Task: estimate the r2SCAN+rVV10//rev-vdW-DF2 result for the sublimation Ga2(C8H18As)2(Et)4(s) → Ga2(C8H18As)2(Et)4(g) (C8H18As has SMILES CC(C)(C)[As-]C(C)(C)C) (molecular solid, P2/c, 2 f.u. per primitive cell, assumed isostructural with the indium analogue) (remark: the same calculation in rev-vdW-DF2 missed its lab check on differences between like compounds).
Answer: static sublimation energy without vibrational contributions 157.1 kJ mol⁻¹ and enthalpy of sublimation at 298 K 154.2 kJ mol⁻¹

Q: What does PBE0-D4//rev-vdW-DF2 give for the sublimation Ga2(tBu)4(C2H4N)2(s) → Ga2(tBu)4(C2H4N)2(g) (C2H4N has SMILES [CH-]=NC) (molecular crystal, space group P21/c, 2 formula units per primitive cell) (remark: the same calculation in rev-vdW-DF2 missed its lab check on differences between like compounds)?
A: The static sublimation energy without vibrational contributions is 113.2 kJ mol⁻¹, the sublimation enthalpy at 298 K from the static energy with a −2RT correction is 108.3 kJ mol⁻¹ and the change in D4 dispersion energy on sublimation (static, gas minus crystal) is 127.8 kJ mol⁻¹.

Task: estimate the r2SCAN-D4//rev-vdW-DF2 result for solid Ir(cod)(C5H6B) (C5H6B has SMILES B1C=CC=C[CH-]1) (ordered model of a disordered molecular solid, space group P21/c, 4 formula units in the primitive cell, assumed isostructural with the rhodium analog) (remark: the same calculation in rev-vdW-DF2 missed its lab check on differences between like compounds).
Answer: static sublimation energy without vibrational contributions 88.9 kJ mol⁻¹, sublimation enthalpy at 298 K from the static energy with a −2RT correction 84.0 kJ mol⁻¹ and change in D4 dispersion energy on sublimation (static, gas minus crystal) 65.9 kJ mol⁻¹

Task: estimate the r2SCAN-D4//rev-vdW-DF2 result for solid Hf(C13H14Si)(NMe2)2 (C13H14Si has SMILES c1c[cH-]c([Si]2(c3cc[cH-]c3)CCC2)c1) (molecular solid, P1̄, 2 f.u. per primitive cell, assumed isostructural with the zirconium analogue) (remark: the same calculation in rev-vdW-DF2 missed its lab check on differences between like compounds).
Answer: static sublimation energy without vibrational contributions 108.9 kJ mol⁻¹, sublimation enthalpy at 298 K from the static energy with a −2RT correction 104.0 kJ mol⁻¹ and change in D4 dispersion energy on sublimation (static, gas minus crystal) 76.9 kJ mol⁻¹